Computed values

PBEsol predicts that BaYSe2F (P4/mmm) (-2% biaxial strain in the (001) plane) has an εs of 28.7.

evGW0@PBEsol gives Ga4C3 (R-3m) (+1.6% biaxial strain in the (0001) plane, other dimensions held) a calculated lowest direct band-gap energy E_dir of 1.866 eV.